Calculated properties

(Ca, Ta) co-doped monoclinic HfO2 (P21/c) with 3.12% Ca and 6.25% Ta on the cation sites, fully relaxed, single Hf29Ta2CaO64 SQS by HSE06 hybrid DFT (remark: not checked against measurements) → average high-frequency dielectric constant ε∞ 4.29
polar orthorhombic (Pca21) Hf0.5Zr0.5O2 with K on 6.25% of the cation sites and compensating vacancies on 4.69% of the O sites, stress-free, one quasi-random Hf15Zr15K2O61 cell by DFT-LDA (remark: not checked against measurements; a more distorted form of the stress-free polar phase is lower) → average high-frequency dielectric constant ε∞ 5.15
ZrO2 (polar orthorhombic, No. 29) doped with La and Mo on 12.5% and 6.25% of the cation sites respectively, fully relaxed, single Zr26La4Mo2O64 SQS by DFT (PBEsol) (remark: not checked against measurements) → average high-frequency dielectric constant ε∞ 5.62
monoclinic (P21/c) Hf0.5Zr0.5O2 with Al on 6.25% and Ti on 3.12% of cation sites and compensating vacancies on 1.56% of O sites, fully relaxed, single Zr15Hf14Al2TiO63 SQS by DFT (PBEsol) (remark: not checked against measurements) → average high-frequency dielectric constant ε∞ 5.06
O-deficient, C-doped monoclinic HfO2 (P21/c), 3.12% of anion sites holding C and 3.12% of O sites empty for charge neutrality, relaxed lattice, Hf32C2O60 simulation cell by r2SCAN meta-GGA (remark: not checked against measurements) → average high-frequency dielectric constant ε∞ 4.73
(Y, P) co-doped monoclinic Hf0.5Zr0.5O2 (P21/c) with 6.25% Y and 6.25% P on the cation sites, fully relaxed, single Hf14Zr14Y2P2O64 SQS by r2SCAN+rVV10 (remark: not checked against measurements) → average high-frequency dielectric constant ε∞ 4.52
Al-doped tetragonal (P42/nmc) Hf0.25Zr0.75O2 with Al on 12.5% of cation sites and compensating vacancies on 3.12% of O sites, fully relaxed, single Zr21Hf7Al4O62 SQS by r2SCAN meta-GGA (remark: not checked against measurements; the tetragonal cell is distorted, and is tetragonal only on average) → average high-frequency dielectric constant ε∞ 4.74
Ga-doped tetragonal (P42/nmc) Hf0.75Zr0.25O2 with Ga on 12.5% of cation sites and compensating vacancies on 3.12% of O sites, fully relaxed, single Hf21Zr7Ga4O62 SQS by r2SCAN meta-GGA (remark: not checked against measurements; the tetragonal cell is distorted, and is tetragonal only on average) → average high-frequency dielectric constant ε∞ 4.69
(Mg, Nb) co-doped monoclinic Hf0.5Zr0.5O2 (P21/c) with 6.25% Mg and 12.5% Nb on the cation sites, fully relaxed, single Hf13Zr13Nb4Mg2O64 SQS by DFT-LDA (remark: not checked against measurements) → average high-frequency dielectric constant ε∞ 5.28
t-phase HfO2 (space group P42/nmc) with 12.5 cation% Ce, epitaxially strained to the (001) plane of the polar phase at -2% biaxial strain, in its own lowest-energy orientation, single Hf28Ce4O64 SQS by DFT (PBEsol) (remark: not checked against measurements; the tetragonal cell is distorted, and is tetragonal only on average; the cell is held, and may deform if free) → average high-frequency dielectric constant ε∞ 5.48
(La, V) co-doped monoclinic HfO2 (P21/c) with 6.25% La and 6.25% V on the cation sites, fully relaxed, single Hf28La2V2O64 SQS by HSE06 hybrid DFT (remark: not checked against measurements) → average high-frequency dielectric constant ε∞ 4.37
tetragonal (P42/nmc) ZrO2 with Mg on 6.25% of the cation sites and W on 6.25% of the cation sites, stress-free, one quasi-random Zr28Mg2W2O64 cell by r2SCAN meta-GGA (remark: not checked against measurements; the tetragonal cell is distorted, and is tetragonal only on average) → average high-frequency dielectric constant ε∞ 4.99
tetragonal (P42/nmc) Hf0.5Zr0.5O2 co-doped with 9.38 at.% La and 9.38 at.% V (cation basis), fully relaxed, single Hf13Zr13La3V3O64 SQS by r2SCAN+rVV10 (remark: not checked against measurements; the tetragonal cell is distorted, and is tetragonal only on average) → average high-frequency dielectric constant ε∞ 5.04
(La, P) co-doped monoclinic Hf0.5Zr0.5O2 (P21/c) with 3.12% La and 3.12% P on the cation sites, fully relaxed, single Hf15Zr15LaPO64 SQS by DFT-LDA (remark: not checked against measurements) → average high-frequency dielectric constant ε∞ 5.07
(Y, P) co-doped monoclinic HfO2 (P21/c) with 6.25% Y and 6.25% P on the cation sites, fully relaxed, single Hf28Y2P2O64 SQS by HSE06 hybrid DFT (remark: not checked against measurements) → average high-frequency dielectric constant ε∞ 4.10
tetragonal (P42/nmc) ZrO2 co-doped with 3.12 at.% Si and 3.12 at.% Ce (cation basis), fully relaxed, single Zr30SiCeO64 SQS by r2SCAN+rVV10 (remark: not checked against measurements) → average high-frequency dielectric constant ε∞ 5.12
tetragonal (P42/nmc) HfO2 co-doped with 6.25 at.% Ba and 12.5 at.% Ta (cation basis), fully relaxed, single Hf26Ta4Ba2O64 SQS by HSE06 hybrid DFT (remark: not checked against measurements; the tetragonal cell is distorted, and is tetragonal only on average) → average high-frequency dielectric constant ε∞ 4.47
tetragonal (P42/nmc) Hf0.5Zr0.5O2 co-doped with 12.5 at.% Y and 6.25 at.% Mo (cation basis), fully relaxed, single Hf13Zr13Y4Mo2O64 SQS by DFT (PBEsol) (remark: not checked against measurements; the tetragonal cell is distorted, and is tetragonal only on average) → average high-frequency dielectric constant ε∞ 5.41
tetragonal (P42/nmc) ZrO2 co-doped with 6.25 at.% Ba and 12.5 at.% Ta (cation basis), fully relaxed, single Zr26Ta4Ba2O64 SQS by HSE06 hybrid DFT (remark: not checked against measurements; the tetragonal cell is distorted, and is tetragonal only on average) → average high-frequency dielectric constant ε∞ 4.73
tetragonal P42/nmc HfO2 containing 6.25 Y atoms per 100 cation sites and 1.56 compensating vacancies per 100 O sites (dopants successively filling adjacent cation sheets normal to the polar phase's [010] direction), relaxed lattice, Hf30Y2O63 simulation cell by r2SCAN+rVV10 (remark: not checked against measurements; the tetragonal cell is distorted, and is tetragonal only on average; the cell is held, and may deform if free) → average high-frequency dielectric constant ε∞ 4.69
P42/nmc Hf0.5Zr0.5O2 containing 6.25 cation% La, 6.25 cation% Y and compensating vacancies on 3.12% of O sites, fully relaxed, single Hf14Zr14La2Y2O62 SQS by HSE06 hybrid DFT (remark: not checked against measurements; the tetragonal cell is distorted, and is tetragonal only on average) → average high-frequency dielectric constant ε∞ 4.49
monoclinic (P21/c) Hf0.5Zr0.5O2 with Ga on 3.12% and Sc on 3.12% of cation sites and compensating vacancies on 1.56% of O sites, fully relaxed, single Hf15Zr15GaScO63 SQS by DFT-LDA (remark: not checked against measurements) → average high-frequency dielectric constant ε∞ 5.09
polar orthorhombic (Pca21) ZrO2 with Sc on 6.25% of the cation sites and Cl on 3.12% of the anion sites, stress-free, one quasi-random Zr30Sc2O62Cl2 cell by HSE06 hybrid DFT (remark: not checked against measurements) → average high-frequency dielectric constant ε∞ 4.70
tetragonal (P42/nmc) Hf0.5Zr0.5O2 co-doped with 3.12 at.% Y and 3.12 at.% P (cation basis), fully relaxed, single Hf15Zr15YPO64 SQS by r2SCAN+rVV10 (remark: not checked against measurements) → average high-frequency dielectric constant ε∞ 4.84
tetragonal (P42/nmc) HfO2 co-doped with 6.25 at.% Ba and 6.25 at.% W (cation basis), fully relaxed, single Hf28Ba2W2O64 SQS by DFT-LDA (remark: not checked against measurements; the tetragonal cell is distorted, and is tetragonal only on average) → average high-frequency dielectric constant ε∞ 5.28
HfO2 (tetragonal, P42/nmc) with 3.12% of the anions replaced by S, relaxed lattice, Hf32O62S2 simulation cell by HSE06 hybrid DFT (remark: not checked against measurements; the tetragonal cell is distorted, and is tetragonal only on average) → average high-frequency dielectric constant ε∞ 4.56
tetragonal P42/nmc ZrO2 co-doped with Y on 3.12% of cation sites and Cl on 1.56% of anion sites, fully relaxed, single Zr31YO63Cl SQS by DFT (PBEsol) (remark: not checked against measurements; the tetragonal cell is distorted, and is tetragonal only on average; the cell is held, and may deform if free) → average high-frequency dielectric constant ε∞ 5.52
monoclinic (P21/c) Hf0.25Zr0.75O2 with Ti on 3.12% of the cation sites, stress-free, one quasi-random Zr24Hf7TiO64 cell by HSE06 hybrid DFT (remark: not checked against measurements) → average high-frequency dielectric constant ε∞ 4.50
t-phase (P42/nmc) ZrO2 with Sr dopants on 3.12% of cation sites and both compensating (1.56%) and uncompensated (1.56%) vacancies on the O sublattice, fully relaxed, single Zr31SrO62 SQS by DFT-LDA (remark: not checked against measurements) → average high-frequency dielectric constant ε∞ 5.74
tetragonal (P42/nmc) ZrO2 co-doped with 6.25 at.% Mg and 12.5 at.% Nb (cation basis), fully relaxed, single Zr26Nb4Mg2O64 SQS by r2SCAN+rVV10 (remark: not checked against measurements) → average high-frequency dielectric constant ε∞ 5.16
monoclinic Hf0.5Zr0.5O2, space group P21/c, doped with europium (12.5% of cation sites) and containing 3.12% compensating oxygen vacancies, fully relaxed, single Hf14Zr14Eu4O62 SQS by HSE06 hybrid DFT (remark: not checked against measurements) → average high-frequency dielectric constant ε∞ 4.29
tetragonal P42/nmc Hf0.5Zr0.5O2 co-doped with Sc on 3.12% of cation sites and H on 1.56% of anion sites, fully relaxed, single Zr16Hf15ScO63H SQS by r2SCAN+rVV10 (remark: not checked against measurements) → average high-frequency dielectric constant ε∞ 4.95